Computed values

## amorphous Si3N4 with 4.3 NH2 and 4.3 NH per 100 Å² of surface, reaction N-H* + HfCl4 → N-HfCl3* + HCl at a full inhibitor layer of butyltrihydroxysilane (bound by Si(nBu)(OH)3 + NH2* → SiC4H11O3* + NH3; 3.4 per nm²), cell footprint 1.16 nm², gas pressure set to 10 Pa
transition-state theory on optB88-vdW//r2SCAN+rVV10 results
remark: not checked against measurements; an unconfirmed saddle; its edge-sharing tetrahedra may be unusually reactive; one patch of a glass that a learned potential made; the separated products may be too high; the slab has a lower form; with estimated vibrations
base-10 logarithm of the per-site net rate in s⁻¹ at 150 °C, assuming no competing reactions: -17.9
base-10 logarithm of the per-site net rate in s⁻¹ at 250 °C, assuming no competing reactions: -14.8
base-10 logarithm of the per-site net rate in s⁻¹ at 350 °C, assuming no competing reactions: -12.7

## isolated neutral C–Re atom pair, lowest state found, referenced to the free atoms
scalar-relativistic MP2 results
remark: not checked against measurements; lacks spin-orbit coupling, which matters here
interaction potential at an internuclear distance of 1.4 Å: -2.986 eV
interaction potential at an internuclear distance of 1.5 Å: -4.946 eV